We ran HSE06+D3 on C8H6Te2 (space group P21/c, No. 14) (remark: doubtful) and found that its hole mass (harmonic mean over directions) is 1.512 m_e.
When HfTi5C4 (space group P3m1, No. 156) is calculated with DFT-r2SCAN, the energy of formation is -0.84 eV per atom.